First-principles data

MgO (Fm-3m), B on Mg's site next to a vacancy of O, charge 0, spin 1/2, about Cs symmetry, nucleus: Mg with 5 O at 2.05 to 2.13 Å and 1 B at 2.48 Å, 2.48 Å from the atom with the most spin, mean of 2 alike by PBEsol on HSE06 geometries → quadrupole coupling eQVzz/h of ²⁵Mg -0.82 MHz, net spin on the atom (in its Voronoi cell) 0.047 electrons
AlN, Mg-Ge pair (Mg_Al–Ge_Al), charge -1, spin 1/2, about C1 symmetry, nucleus: Mg with 4 N at 2.02 to 2.06 Å, part of the defect, 3.24 Å from the atom with the most spin by DD-PBE0 on HSE06 geometries (remark: this charge is never the stable one) → quadrupole coupling eQVzz/h of ²⁵Mg 2.74 MHz, net spin on the atom (in its Voronoi cell) 0.001 electrons
corundum (Al₂O₃), N-Mg pair (N_O–Mg_Al), charge -1, spin 1/2, about C1 symmetry, nucleus: Mg with 5 O at 1.93 to 2.12 Å and 1 N at 2.18 Å, part of the defect, 2.18 Å from the atom with the most spin by DD-PBE0 on HSE06 geometries → quadrupole coupling eQVzz/h of ²⁵Mg 4.49 MHz, net spin on the atom (in its Voronoi cell) 0.024 electrons